Simulation summary

We ran HSE06 on CuAgP2Se2 in Pmc21 (remark: doubtful: it includes the strain energy of another functional's geometry) and found that its CuPSe–AgPSe mixing energy (Pnma endmembers as reference) is 16.59 meV per atom.